When Ta (Im-3m) is measured, the shear modulus is 70 GPa, the Young's modulus is 186 GPa (bulk), the C11 is 265 GPa (bcc, single crystal, 300 K, ultrasonic wave velocity), the C12 is 161 GPa (bcc) and the C44 is 82.5 GPa (bcc, 298 K). With DFT (r2SCAN), we obtain for Ta in Im-3m, cubic a D(E) averaged from about 0.4 eV below to about 0.4 eV above E<sub>F</sub> of 1.240 states/eV per atom, a Voigt–Reuss–Hill shear modulus of 69.35 GPa, a Hill-averaged Young's modulus of 186.8 GPa, an elastic stiffness coefficient c<sub>11</sub> of 280.2 GPa, an elastic stiffness coefficient c<sub>12</sub> of 164.2 GPa and an elastic stiffness coefficient c<sub>44</sub> of 78.16 GPa.

With PBE+D3(BJ), we obtain for a neutral W-on-Ta antisite in TaWS4 in P-6m2 (24-atom cell) a D(E) averaged from about 0.4 eV below to about 0.4 eV above E<sub>F</sub> of 0.271 states/eV per atom.

Calculations on beta-Nb<sub>2</sub>N in P-31m, trigonal with DFT (PBEsol) yield a D(E) averaged from about 0.4 eV below to about 0.4 eV above E<sub>F</sub> of 0.417 states/eV per atom.

Calculations on a S substitutional on Cl (SCl) in vacancy-ordered double perovskite Cs<sub>2</sub>WCl<sub>6</sub> in Fm-3m, cubic (1 of 24 replaced) with DFT (PBEsol) (remark: doubtful) yield a D(E) averaged from about 0.4 eV below to about 0.4 eV above E<sub>F</sub> of 0.698 states/eV per atom.

With optB88-vdW, we obtain for Ge2SbGaTe5 in P3m1 a D(E) averaged from about 0.4 eV below to about 0.4 eV above E<sub>F</sub> of 0.326 states/eV per atom.

Calculations on zirconium niobium nitride (ZrNbN<sub>2</sub>) in P-6m2, hexagonal with DFT (r2SCAN) yield a D(E) averaged from about 0.4 eV below to about 0.4 eV above E<sub>F</sub> of 0.370 states/eV per atom.

Calculations on neutral interstitial H (H<sub>i</sub>) in CuPt-type GaAs<sub>0.5</sub>Sb<sub>0.5</sub> (28-atom host supercell) with PBE+D3(BJ) yield a D(E) averaged from about 0.4 eV below to about 0.4 eV above E<sub>F</sub> of 0.114 states/eV per atom.

With DFT (PBEsol), we obtain for a Si substitutional on Ge (SiGe) in ordered Ta<sub>3</sub>Sn<sub>0.5</sub>Ge<sub>0.5</sub> in Pm-3, cubic (1 of 4 replaced) (remark: doubtful) a D(E) averaged from about 0.4 eV below to about 0.4 eV above E<sub>F</sub> of 0.883 states/eV per atom.

Calculations on a Sb substitutional on Si (SbSi) (site 4 of 8) in zirconium titanium tantalum silicide (ZrTi<sub>2</sub>TaSi<sub>8</sub>) in Pmm2, orthorhombic (dopant: Sb, 3.12%) with DFT (r2SCAN) yield a D(E) averaged from about 0.4 eV below to about 0.4 eV above E<sub>F</sub> of 0.353 states/eV per atom.

With DFT (PBE), we obtain for a Zn substitutional on Al (ZnAl) in AlBNSb in R3m, rhombohedral (dopant: Zn, 25%) (remark: doubtful) a D(E) averaged from about 0.4 eV below to about 0.4 eV above E<sub>F</sub> of 0.107 states/eV per atom.

With DFT (LDA), we obtain for barium hafnium tantalum oxide (Ba<sub>2</sub>HfTaO<sub>6</sub>) in P4/mmm, tetragonal a D(E) averaged from about 0.4 eV below to about 0.4 eV above E<sub>F</sub> of 0.190 states/eV per atom.

With r2SCAN+rVV10, we obtain for a Ge substitutional on Sb (GeSb) in pyrite-type PdSb<sub>2</sub> (dopant: Ge, 6.25%) a D(E) averaged from about 0.4 eV below to about 0.4 eV above E<sub>F</sub> of 0.311 states/eV per atom.

Calculations on BaSrTiVO6 in Pmmm with revTPSS yield a D(E) averaged from about 0.4 eV below to about 0.4 eV above E<sub>F</sub> of 0.222 states/eV per atom and a spin polarization near E<sub>F</sub> of 82.90 %.

Calculations on Se substituting for As in rock-salt AlAs in Fm-3m (1 in 27) with vdW-DF-cx (remark: doubtful) yield a D(E) averaged from about 0.4 eV below to about 0.4 eV above E<sub>F</sub> of 0.311 states/eV per atom.

With DFT (PBEsol), we obtain for a neutral Ga vacancy in InGaNAs in R3m (28-atom cell) a D(E) averaged from about 0.4 eV below to about 0.4 eV above E<sub>F</sub> of 0.174 states/eV per atom.

With DFT (LDA), we obtain for covellite CuS a D(E) averaged from about 0.4 eV below to about 0.4 eV above E<sub>F</sub> of 0.327 states/eV per atom.

With DFT (PBE), we obtain for molybdenum chromium carbide (MoCrC<sub>2</sub>) in P6<sub>3</sub>/mmc, hexagonal a D(E) averaged from about 0.4 eV below to about 0.4 eV above E<sub>F</sub> of 0.372 states/eV per atom.

Calculations on a Cl substitutional on O (ClO) in rutile-type RuO<sub>2</sub> (dopant: Cl, 25%) with DFT (PBEsol) (remark: doubtful: the average over energy may be far from the value at the Fermi level itself, and can even change the other way) yield a D(E) averaged from about 0.4 eV below to about 0.4 eV above E<sub>F</sub> of 0.544 states/eV per atom.

With DFT (PBE), we obtain for CuInSe2 in R3m a D(E) averaged from about 0.4 eV below to about 0.4 eV above E<sub>F</sub> of 0.147 states/eV per atom.

Calculations on a neutral Se-on-W antisite in NbWSe2Te2 in P3m1 (24-atom cell) with rev-vdW-DF2 yield a D(E) averaged from about 0.4 eV below to about 0.4 eV above E<sub>F</sub> of 0.627 states/eV per atom.

Calculations on a neutral missing O atom (VO) in cubic perovskite BaMoO<sub>3</sub> (40-atom host supercell) with DFT (PBEsol) yield a D(E) averaged from about 0.4 eV below to about 0.4 eV above E<sub>F</sub> of 0.408 states/eV per atom.

With DFT (PBEsol), we obtain for a Si substitutional on Ge (Si<sub>Ge</sub>) in Cr3Si-type V<sub>3</sub>Ge (1 of 8 replaced) (remark: doubtful) a D(E) averaged from about 0.4 eV below to about 0.4 eV above E<sub>F</sub> of 1.140 states/eV per atom.

With rev-vdW-DF2, we obtain for 2H-TaSe<sub>2</sub> in P6<sub>3</sub>/mmc, hexagonal (remark: doubtful) a D(E) averaged from about 0.4 eV below to about 0.4 eV above E<sub>F</sub> of 0.658 states/eV per atom.

With DFT (PBE), we obtain for a neutral Al vacancy (site 4 of 4) in RhCu3Al8 in C2 (36-atom cell) a D(E) averaged from about 0.4 eV below to about 0.4 eV above E<sub>F</sub> of 0.381 states/eV per atom.

With DFT (PBEsol), we obtain for Si substituting for Co in CuCo2S4 in Fd-3m (12.5% Si) a D(E) averaged from about 0.4 eV below to about 0.4 eV above E<sub>F</sub> of 0.452 states/eV per atom.

With DFT (PBE), we obtain for a C substitutional on N (CN) in B1 ZrN (1 of 16 replaced) a D(E) averaged from about 0.4 eV below to about 0.4 eV above E<sub>F</sub> of 0.307 states/eV per atom.

With RPBE, we obtain for a Na substitutional on Hf (NaHf) in hafnium zirconium nitride (HfZr<sub>2</sub>N<sub>3</sub>) in P-3m1, trigonal (dopant: Na, 25%) a D(E) averaged from about 0.4 eV below to about 0.4 eV above E<sub>F</sub> of 0.276 states/eV per atom.

Calculations on a Zr substitutional on Hf (ZrHf) in NaCl-type HfC (1 of 16 replaced) with DFT (PBEsol) yield a D(E) averaged from about 0.4 eV below to about 0.4 eV above E<sub>F</sub> of 0.144 states/eV per atom.

With BLYP, we obtain for WSiC2 in P63mc a D(E) averaged from about 0.4 eV below to about 0.4 eV above E<sub>F</sub> of 0.402 states/eV per atom.

Calculations on ZrCo6Si4Ge2 in P3m1 with r2SCAN+rVV10 (remark: doubtful: the average over energy may be far from the value at the Fermi level itself, and can even change the other way) yield a D(E) averaged from about 0.4 eV below to about 0.4 eV above E<sub>F</sub> of 0.527 states/eV per atom.

Calculations on lanthanum bismuth oxide (La<sub>2</sub>BiO<sub>2</sub>) in I4/mmm, tetragonal with DFT (PBE) yield a D(E) averaged from about 0.4 eV below to about 0.4 eV above E<sub>F</sub> of 0.175 states/eV per atom.

Calculations on barium iron tantalum oxide (Ba<sub>2</sub>FeTaO<sub>6</sub>) in P4/mmm, tetragonal with DFT (LDA) yield a D(E) averaged from about 0.4 eV below to about 0.4 eV above E<sub>F</sub> of 0.269 states/eV per atom, a spin polarization near E<sub>F</sub> of -39.91 % and a highest spin moment of any atom of 2.728 Bohr magnetons.